First-principles data

uranium oxide tetrafluoride (#160), neutral oxygen monovacancy, calculated in a cell of 36 atoms by DFT-PBEsol => calculated widest gap near the Fermi level 2.425 eV, calculated gap between filled and empty levels 0.000 eV
Cl6GeMnTl2 (#148) by DFT (r2SCAN) (remark: not the ground state) => largest spin moment on one atom 4.522 μB
CoFe2 (#139) by DFT (r2SCAN) => lattice constant a 2.835 Å, lattice constant c 8.605 Å
Sc3Si5 (#1) by SCAN+rVV10 => density of states within about 0.4 eV of the Fermi level 0.296 states/eV per atom
BaPtZnIn (R3m), (11-20) surface, 9.0 Å film by hybrid DFT (HSE06) => calculated band gap 0.0 eV
Br6Mn2Pb (#12) by rVV10 => mean electron effective mass 1.97 electron masses
In2NNi6 (#123) by DFT (r2SCAN) => density of states within about 0.4 eV of the Fermi level 0.717 states/eV per atom
L12 MnPt3 by DFT (LDA) => density of states within about 0.4 eV of the Fermi level 0.915 states/eV per atom, spin polarisation near the Fermi level 43.70 %, largest spin moment on one atom 3.561 μB [experiment: ordered moment = 3.6 μB (Cu3Au type, for Mn, 77 K, neutron diffraction and magnetization)]
Mg2Zr3O8 (C2/m), V substituting for Zr (site 2 of 2), 1 in 6 by CAM-B3LYP => calculated gap between filled and empty levels 6.463 eV, net spin moment of the cell 1 μB, largest spin moment on one atom 0.846 μB
Mg2PdPt3Zr2 (#44) by DFT-PBEsol => formation energy -0.9 eV per atom
CN3Ti3V (#160), (11-20) surface, 4.4 Å thick film by DFT-PBEsol => work function 3.6 eV
GaIr2NiZn2Zr3 (#8), scandium substitutional on zirconium (site 1 of 2), sublattice concentration 1/9 by hybrid DFT (HSE06) => density of states within about 0.4 eV of the Fermi level 0.505 states/eV per atom